Simulation summary

Q: What does PBEsol give for orthorhombic GaPd2La in Pnma?
A: The calculated bandgap energy is 0.00 eV.